Computed values

SiC in Cm by HSE06@PBE => calculated direct gap E_g,dir 3.472 eV; vs expt.: SiC (3C, F-43m): smallest direct gap = 6.0 eV (298 K)
Mg₂Zn₄SSe₅ in #156, biaxially strained by +1.6% in the (0001) plane by PBE => calculated electronic band gap 1.47 eV
ordered W₀.₇₅Mo₀.₂₅O₃ in #25 by PBEsol (remark: doubtful) => electron band mass 0.23 m₀
CuZnCr₄O₈ in #119, biaxially strained by +3.6% in the (100) plane by LDA => net magnetic moment μ 0.02 Bohr magnetons per atom
MgSnO₂ in #25, 75% unlike-species pairs, Pmm2 ordering by r²SCAN+D3(BJ) => calculated density 4.391 g/cc, average nearest-neighbor distance 2.033 angstrom, cell parameter a 5.451 angstrom, lattice parameter b 5.456 angstrom, lattice constant c 8.901 angstrom
ordered Sn₀.₅Si₀.₅O₂ in #65 by GW (G0W0@LDA) => calculated electronic band gap 4.29 eV
hcp Ir in P63/mmc by PBEsol => average DOS within approximately ±0.2 eV of the Fermi level 1.165 states/eV per atom, mean magnitude of the group velocity on the Fermi surface 5.456 10⁵ m/s, modulus of rigidity (Hill average) 161.2 GPa, aggregate Young's modulus Y (VRH) 424.7 GPa, energy relative to fcc 77.30 meV atom⁻¹, Poisson's ratio (Hill) 0.318; vs expt.: Ir (fcc, Fm-3m): shear modulus = 209 GPa, Young's modulus = 528 GPa (293 K), Poisson's ratio = 0.26 (293 K)
Al4Te2SeS in Pm, +1% biaxial strain in the (100) plane, other dimensions held by HSE06@PBE => calculated electronic band gap 2.10 eV